Calculated properties

Formula, Space group, Method, Result
Sc3Mg6Ag, P21/m, DFT (r2SCAN), "electrons per atom (filled shells, Sc 3d) 2.1; band centre from the Fermi level (filled shells, Sc 3d) -0.96 eV; electrons per atom (filled shells, Ag 4d) 9.9; band centre from the Fermi level (filled shells, Ag 4d) -5.24 eV"
Rb2MnI5, I4mm, r2SCAN+U+rVV10, magnetisation 0.13 T
BeLaRbSe3, "Cmcm, No. 63", r2SCAN+rVV10, electron density of states mass 0.80 m_e; effective density of conduction states at 300 K 1.8e+19 per cm³; distance to the next conduction band 0.21 eV; hole mass 1.3 m_e; hole density of states mass 3.4 m_e; effective density of valence states at 300 K 1.6e+20 per cm³
CsLiSe3Zr, "P2_1/m, No. 11", r2SCAN+rVV10, electron mass (along b) 0.35 m_e; electron mass (along a) 3.7 m_e
CHf2N, "R-3m, No. 166", DFT (r2SCAN), elastic constant (C11) 530 GPa; elastic constant (C12) 126 GPa; elastic constant (C13) 140 GPa; elastic constant (C33) 502 GPa; elastic constant (C44) 205 GPa; elastic constant (C14) 12.5 GPa
Ge2MgO6V, "P2_1/c, No. 14", r2SCAN+U shifted to the HSE06 gap, calculated onset above band gap 0.31 eV; onset of direct absorption at 10 per μm 5.39 eV; direct absorption at 589 nm 1.6 per μm; efficiency of an ideal solar cell 0.5 μm thick by direct absorption 22.2 %
HfS3Sc, "P2_1/m, No. 11", DFT (r2SCAN), states at the Fermi level 0.54 per eV per atom
P12Pr5Ru19, "P-62m, No. 189", DFT (r2SCAN), states at the Fermi level per eV per atom of its element (Pr 5d) 0.38; states at the Fermi level per eV per atom of its element (Ru 4d) 0.61; states at the Fermi level per eV per atom of its element (P 3p) 0.13